First-principles data

CuRuO4 [I41/a] was studied in r²SCAN+U+rVV10, where its 400–700 nm absorption cross section per volume of a sphere in water in the small-particle limit equals 15 μm²/μm³ and its 700–1350 nm absorption cross section per volume of a sphere in water in the small-particle limit equals 6.2 μm²/μm³.

La4PdAl [P21/m] was studied in r²SCAN, where its ΔEf equals -0.41 eV per atom.